Crystal  Symmetry  Case  Theory  Density of states within about 0.2 eV of the Fermi level [states/eV per atom]
Heusler AlCu₂Zr(110) slab  No. 225  4.4 Å slab  PBEsol  0.776
Ca₂N  -  thin (11-20)-oriented layer, about 9 Å thick, with barium in place of the outermost calcium  rVV10  0.371